Computed values

A neutral O vacancy (next to 1 Hf and 1 Zr) in Hf3ZrO8 (I-42m) (24-atom cell, from the pure elements) was studied in MACE-MPA-0+D3(BJ) (machine-learned potential), where its E_form equals 5.93 eV.

Neutral H in an interstitial position (Hᵢ) in α-cristobalite silica (24-atom cell, Si-rich) was studied in GGA-PBEsol, where its E_form equals 2.44 eV.

A neutral Pb vacancy (V(Pb)) (site 1 of 3) in C5 Ge1 Pb3 Si3 (P3m1) (36-atom cell, from the pure elements) was studied in GGA-PBE, where its E_form equals 4.10 eV.

A neutral Zn vacancy in MgZn3O4 (Pm-3m) (32-atom cell, from the pure elements) was studied in MACE-MPA-0 (machine-learned potential), where its E_form equals 2.80 eV.

Within MACE-MPA-0 (machine-learned potential), a neutral N vacancy (V(N)) (site 2 of 2) in N1 Nb1 Ta1 (P31m) (27-atom cell, from the pure elements) is found to have an E_form of 3.24 eV.

Within r²SCAN, a neutral N vacancy (V(N)) (next to 3 Al and 3 Ga) in Al2 Ga1 N3 (P3̄m1) (24-atom cell, from the pure elements) is found to have an E_form of 4.74 eV.

A neutral S-on-Mo antisite in NbMoS4 (P-3m1) (36-atom cell, from the pure elements) was studied in PBE+D3(BJ), where its E_form equals 5.90 eV.

Within PBE+D3(BJ), a neutral Al vacancy (V(Al)) in B3 aluminum antimonide (32-atom cell, Sb-rich) is found to have an E_form of 2.49 eV.